compound & symmetry & system & functional & result \\
\hline
indium aluminum antimonide In5AlSb6 & P-4m2 & - & PBEsol & density 5.455 g/cm³; mean distance to the nearest neighbour 2.790 Å; lattice constant a 4.583 Å; lattice constant c 19.30 Å; mean distance from the Sb site to its 4 nearest neighbours 2.800 Å \\
Y2InN3 & Immm & - & PBE & formation energy -1.04 eV per atom \\
Cu2HfVO4 & P4/mmm & at 16 GPa & r²SCAN & net magnetic moment 0.32 μB per atom \\
Sc-Nb-Sn compound ScNbSn4 & F222 & - & PBEsol & density of states within about 0.2 eV of the Fermi level 0.411 states/eV per atom \\